Simulation summary

When the recoil ejection of H from the surface of initially bare Mo(110), then modified (added H: 10.7 per nm²) (kick along the outward normal to the H atom, which has 3 H-Mo bonds to the surface and is outermost, 0.84 nm² cell at 0 K) is calculated with PBEsol on r²SCAN geometries (remark: the same calculation in r2SCAN missed its lab check on differences between elements' cohesive energies), the neutral H removal energy at frozen geometry is 3.27 eV.
When the recoil ejection of F from the surface of α-cristobalite SiO₂(101) with a single-silanol density of 4.9 nm⁻², plus 4.9 HF/nm² (kick along the outward normal to the F atom, which has no covalent bonds to the surface and lies 1.97 Å below the highest atom, 1.63 nm² cell at 0 K) is calculated with PBEsol on r²SCAN geometries (remark: not checked against measurements; it's an ion on the surface but leaves neutral, so this includes moving an electron), the neutral F removal energy at frozen geometry is 7.32 eV.
When the recoil ejection of SiI from the surface of H/Si(111) (initially one H atop each surface Si) with 5.2 × 10¹⁴ cm⁻² of the H replaced by I (center-of-mass impulse on SiI along the outward normal, with its Si atom 2.45 Å below the highest atom and 3 Si-Si bonds to the substrate, cell area 1.15 nm², T = 0 K) is calculated with DFT-r2SCAN (remark: this method missed its lab check on differences between elements' cohesive energies), the frozen-geometry removal energy E_rem of neutral SiI is 5.98 eV.
When the recoil ejection of Hf from the surface of fluorinated monoclinic HfO₂(001) with 7.6 bridging F per nm² (kick 25° from the outward normal at a random open azimuth to the Hf atom, which has 4 Hf-O and 2 Hf-F bonds to the surface and lies 1.13 Å below the highest atom, 1.06 nm² cell at 0 K) is calculated with r²SCAN+rVV10 on r²SCAN geometries (remark: not checked against measurements), the neutral Hf removal energy at frozen geometry is 25.73 eV.